Relaxed structures from a DFT study of gaseous NbO(OH)(OiPr)2; name: hydroxodiisopropoxooxoniobium

They can include metastable forms and fragments. An ion may have rearranged or come apart. Learned potentials proposed many of the starting structures.

The neutral form of NbO(OH)(OiPr)2 (6 C, 15 H, 1 Nb and 4 O atoms, singlet), relaxed in ωB97X-D3(BJ):
26
pbc="F F F"
Nb 0.977 -0.019 -0.987
O -0.517 -0.579 -1.58
O 2.285 -0.066 -2.385
H 2.175 -0.352 -3.296
C 0.772 -3.418 0.253
C 0.965 -2.224 1.178
C -0.327 -1.791 1.859
O 1.51 -1.127 0.444
H 0.411 -4.293 0.817
H 1.722 -3.686 -0.233
H 0.03 -3.178 -0.526
H 1.716 -2.475 1.948
H -1.088 -1.537 1.103
H -0.726 -2.601 2.491
H -0.152 -0.91 2.495
C -1.338 2.092 0.788
C -0.32 2.672 -0.185
C -0.93 3.019 -1.538
O 0.753 1.747 -0.363
H -0.854 1.829 1.741
H -1.797 1.184 0.362
H -2.139 2.819 0.995
H 0.131 3.579 0.256
H -1.377 2.12 -1.994
H -1.719 3.779 -1.425
H -0.16 3.415 -2.217

The cation of NbO(OH)(OiPr)2 (6 C, 15 H, 1 Nb and 4 O atoms, charge +1, doublet), relaxed in ωB97X-D3(BJ):
26
pbc="F F F"
Nb 1.165 -0.098 -0.94
O -0.21 -0.53 -1.814
O 2.635 0.106 -2.069
H 2.869 0.084 -3.004
C 0.071 -3.605 0.004
C 0.551 -2.458 1.054
C -0.622 -1.671 1.593
O 1.435 -1.756 0.31
H -0.585 -4.245 0.612
H 0.94 -4.162 -0.364
H -0.478 -3.112 -0.809
H 1.11 -3.052 1.805
H -1.207 -1.218 0.776
H -1.287 -2.328 2.17
H -0.257 -0.875 2.262
C -1.49 2.024 0.527
C -0.099 2.538 0.199
C -0.035 3.371 -1.069
O 0.803 1.407 0.042
H -1.485 1.431 1.454
H -1.883 1.41 -0.3
H -2.175 2.873 0.674
H 0.314 3.105 1.048
H -0.432 2.803 -1.927
H -0.645 4.279 -0.952
H 0.999 3.679 -1.285

The anion of NbO(OH)(OiPr)2 (6 C, 15 H, 1 Nb and 4 O atoms, charge -1, doublet), relaxed in ωB97X-D3(BJ):
26
pbc="F F F"
Nb 1.053 0.179 -1.102
O -0.404 -0.534 -1.756
O 2.825 0.66 -1.939
H 3.029 0.441 -2.85
C 0.67 -3.385 -0.096
C 1.15 -2.266 0.834
C -0.001 -1.74 1.697
O 1.75 -1.243 0.097
H 0.211 -4.215 0.472
H 1.518 -3.782 -0.676
H -0.07 -2.974 -0.803
H 1.919 -2.69 1.518
H -0.811 -1.369 1.048
H -0.405 -2.532 2.352
H 0.346 -0.904 2.325
C -0.996 2.051 1.129
C -0.625 2.66 -0.227
C -1.793 2.564 -1.212
O 0.518 2.062 -0.763
H -0.129 2.081 1.809
H -1.292 0.997 1.002
H -1.834 2.598 1.598
H -0.4 3.737 -0.06
H -1.999 1.503 -1.431
H -2.705 3.04 -0.807
H -1.528 3.06 -2.16

The neutral form of Nb(OH)(OiPr)2 (6 C, 15 H, 1 Nb and 3 O atoms, singlet), relaxed in ωB97X-D3(BJ):
25
pbc="F F F"
Nb -0.195 -1.669 -0.78
O -0.896 -3.263 -1.46
H -1.264 -4.07 -1.814
C 0.939 2.001 -1.527
C 0.218 1.065 -2.489
C -1.136 1.601 -2.935
O 0.036 -0.193 -1.866
H 1.9 1.564 -1.215
H 0.323 2.168 -0.628
H 1.135 2.975 -2.003
H 0.853 0.894 -3.376
H -1.018 2.56 -3.464
H -1.629 0.887 -3.612
H -1.789 1.758 -2.062
C -0.66 -1.503 3.224
C 0.534 -1.153 2.347
C 0.903 0.324 2.407
O 0.246 -1.506 1.007
H -1.542 -0.922 2.912
H -0.901 -2.573 3.137
H -0.445 -1.278 4.281
H 1.405 -1.759 2.655
H 1.181 0.616 3.432
H 0.047 0.941 2.087
H 1.754 0.536 1.741

The cation of Nb(OH)(OiPr)2 (6 C, 15 H, 1 Nb and 3 O atoms, charge +1, doublet), relaxed in ωB97X-D3(BJ):
25
pbc="F F F"
Nb -0.022 -1.661 -0.797
O -0.925 -3.151 -1.391
H -1.471 -3.886 -1.692
C 0.987 2.044 -1.6
C 0.236 1.09 -2.51
C -1.178 1.526 -2.847
O 0.163 -0.208 -1.852
H 1.993 1.662 -1.367
H 0.433 2.202 -0.66
H 1.101 3.018 -2.098
H 0.809 0.899 -3.431
H -1.146 2.477 -3.398
H -1.682 0.781 -3.48
H -1.767 1.681 -1.929
C -0.591 -1.649 3.147
C 0.583 -1.109 2.351
C 0.773 0.393 2.449
O 0.38 -1.453 0.95
H -1.527 -1.154 2.845
H -0.695 -2.735 3.012
H -0.429 -1.452 4.218
H 1.51 -1.636 2.627
H 0.99 0.671 3.491
H -0.142 0.922 2.138
H 1.615 0.728 1.825

The anion of Nb(OH)(OiPr)2 (6 C, 15 H, 1 Nb and 3 O atoms, charge -1, doublet), relaxed in ωB97X-D3(BJ):
25
pbc="F F F"
Nb -0.264 -1.458 -0.639
O -1.563 -2.868 -1.129
H -2.461 -2.584 -0.901
C 0.828 1.949 -1.743
C 0.135 0.99 -2.714
C -1.195 1.559 -3.214
O -0.071 -0.25 -2.123
H 1.781 1.514 -1.402
H 0.189 2.102 -0.857
H 1.032 2.926 -2.215
H 0.802 0.852 -3.593
H -1.052 2.522 -3.736
H -1.672 0.847 -3.905
H -1.875 1.71 -2.359
C -0.436 -1.494 3.443
C 0.716 -1.348 2.445
C 1.265 0.08 2.425
O 0.297 -1.736 1.178
H -1.264 -0.828 3.15
H -0.813 -2.529 3.431
H -0.115 -1.243 4.469
H 1.536 -2.027 2.765
H 1.637 0.385 3.419
H 0.472 0.776 2.105
H 2.092 0.154 1.699

The neutral form of NbO(OiPr)2 (6 C, 14 H, 1 Nb and 3 O atoms, doublet), relaxed in ωB97X-D3(BJ):
24
pbc="F F F"
Nb 0.892 -0.84 -0.09
O -0.313 -2.046 -0.089
C 0.329 -1.258 3.461
C 0.683 0.115 2.903
C -0.509 1.064 2.879
O 1.2 -0.014 1.582
H -0.04 -1.175 4.495
H 1.212 -1.915 3.462
H -0.455 -1.73 2.847
H 1.49 0.562 3.511
H -1.323 0.633 2.272
H -0.89 1.237 3.897
H -0.222 2.033 2.444
C -0.095 -0.882 -3.563
C 0.383 0.42 -2.934
C -0.75 1.413 -2.704
O 1.027 0.157 -1.692
H -0.565 -0.694 -4.541
H 0.749 -1.573 -3.712
H -0.834 -1.374 -2.909
H 1.144 0.885 -3.586
H -1.518 0.966 -2.051
H -1.226 1.689 -3.658
H -0.371 2.328 -2.224

The cation of NbO(OiPr)2 (6 C, 14 H, 1 Nb and 3 O atoms, charge +1, singlet), relaxed in ωB97X-D3(BJ):
24
pbc="F F F"
Nb 1.271 -1.209 -0.133
O -0.146 -2.098 -0.101
C 0.27 -1.103 3.393
C 0.634 0.147 2.613
C -0.558 0.981 2.18
O 1.369 -0.245 1.408
H -0.23 -0.819 4.331
H 1.168 -1.683 3.655
H -0.423 -1.737 2.817
H 1.353 0.764 3.174
H -1.268 0.371 1.597
H -1.086 1.359 3.067
H -0.238 1.845 1.578
C -0.199 -0.747 -3.445
C 0.371 0.417 -2.657
C -0.675 1.318 -2.027
O 1.216 -0.105 -1.58
H -0.789 -0.365 -4.291
H 0.602 -1.381 -3.854
H -0.866 -1.359 -2.816
H 1.065 1.007 -3.275
H -1.355 0.735 -1.384
H -1.278 1.792 -2.816
H -0.204 2.115 -1.432

The anion of NbO(OiPr)2 (6 C, 14 H, 1 Nb and 3 O atoms, charge -1, singlet), relaxed in ωB97X-D3(BJ):
24
pbc="F F F"
Nb -0.501 -0.001 -0.139
O -1.111 -1.606 -0.347
C 0.278 0.346 3.825
C -0.983 0.487 2.97
C -1.869 -0.756 3.061
O -0.627 0.76 1.648
H 0.026 0.191 4.89
H 0.9 1.25 3.736
H 0.871 -0.512 3.47
H -1.564 1.354 3.356
H -1.327 -1.634 2.674
H -2.181 -0.951 4.103
H -2.766 -0.626 2.436
C 2.22 0.505 -3.102
C 0.697 0.638 -3.021
C -0.007 -0.578 -3.624
O 0.312 0.84 -1.694
H 2.559 0.407 -4.149
H 2.701 1.389 -2.655
H 2.545 -0.382 -2.535
H 0.399 1.535 -3.606
H 0.257 -1.486 -3.058
H 0.27 -0.717 -4.685
H -1.099 -0.455 -3.551

The neutral form of NbO(OH)(OiPr) (3 C, 8 H, 1 Nb and 3 O atoms, doublet), relaxed in ωB97X-D3(BJ):
15
pbc="F F F"
Nb -0.032 2.116 0.744
O -1.731 2.181 0.679
O 0.829 3.021 2.194
H 0.563 3.511 2.975
C 0.41 -1.715 0.399
C 0.516 -0.652 -0.688
C -0.726 -0.58 -1.566
O 0.756 0.612 -0.076
H -0.465 -1.517 1.04
H 0.294 -2.716 -0.047
H 1.313 -1.716 1.028
H 1.399 -0.864 -1.317
H -1.613 -0.338 -0.956
H -0.612 0.2 -2.335
H -0.902 -1.542 -2.072

The cation of NbO(OH)(OiPr) (3 C, 8 H, 1 Nb and 3 O atoms, charge +1, singlet), relaxed in ωB97X-D3(BJ):
15
pbc="F F F"
Nb 0.008 2.273 0.488
O -1.612 1.973 0.733
O 0.828 2.637 2.104
H 0.656 2.677 3.055
C 0.386 -1.436 0.528
C 0.482 -0.582 -0.722
C -0.749 -0.614 -1.605
O 0.722 0.809 -0.296
H -0.504 -1.165 1.119
H 0.292 -2.493 0.239
H 1.287 -1.331 1.15
H 1.388 -0.832 -1.296
H -1.65 -0.327 -1.039
H -0.634 0.048 -2.477
H -0.9 -1.637 -1.981

The anion of NbO(OH)(OiPr) (3 C, 8 H, 1 Nb and 3 O atoms, charge -1, singlet), relaxed in ωB97X-D3(BJ):
15
pbc="F F F"
Nb -0.015 2.036 0.966
O -1.6 2.479 0.438
O 0.841 3.219 2.289
H 0.377 4 2.603
C 0.444 -1.963 0.26
C 0.515 -0.695 -0.594
C -0.751 -0.509 -1.433
O 0.748 0.411 0.224
H -0.408 -1.893 0.957
H 0.322 -2.864 -0.367
H 1.364 -2.069 0.858
H 1.377 -0.797 -1.289
H -1.626 -0.396 -0.772
H -0.674 0.411 -2.032
H -0.913 -1.368 -2.108
